formula, symmetry, theory, result
La2ScRh4P3, "P-4m2, no. 115", r2SCAN meta-GGA, average Bader charge of La 1.53 e; average Bader charge of Sc 1.50 e; average Bader charge of Rh -0.61 e; average Bader charge of P -0.70 e
SrCuMnTe3, P21/m, r²SCAN+rVV10, average Bader charge of Sr 1.45 e; average Bader charge of Cu 0.14 e; average Bader charge of Mn 1.02 e; average Bader charge of Te -0.87 e
CaAu2Sn2, P4/nmm, r2SCAN meta-GGA, average Bader charge of Ca 1.47 e; average Bader charge of Au -1.04 e; average Bader charge of Sn 0.30 e
Sr6RhAu2, "P21/c, no. 14", r2SCAN meta-GGA, average Bader charge of Sr 1.05 e; average Bader charge of Rh -2.32 e; average Bader charge of Au -1.99 e